Computed values

In experiments on unstrained LiH (rock salt, Fm-3m), the density is 0.77 g/cm³ (X-ray density). In experiments on unstrained LiH (rock-salt, Fm-3m), a = 4.083 Å (298 K, natural lithium, x-ray diffraction). Calculations on LiH [Fm-3m] (+1% uniaxial strain along [111]) with PBE yield a lattice constant a of 4.014 Å, a density of 0.816 g/cm³, a mean distance to the nearest neighbour of 2.007 Å, a shortest distance from H to its first shell of neighbours of 2.007 Å, a longest distance from H to its first shell of neighbours of 2.007 Å and a mean transverse strain of -0.033 %.